1. GdScO3 [Pnma], -2% uniaxial deformation along [001]: DFT (PBEsol) longest Gd–X distance (X = first-shell neighbor) 2.854 angstrom, average strain perpendicular to the loading direction 0.639 %
2. M'-GdTaO4, -2% isotropic strain within the (001) plane: DFT (PBEsol) longest Gd–X distance (X = first-shell neighbor) 2.448 angstrom, lattice strain perpendicular to the (001) planes 1.502 %